| Compound | Case | Theory | Remark | Energy of mixing from In2SeS and Ga2SeS as such sheets [meV/atom] |
|---|---|---|---|---|
| In2Ga4Se3S3 | atomically thin sheet | HSE06 hybrid DFT | doubtful: it includes the strain energy of another functional's geometry | 13.40 |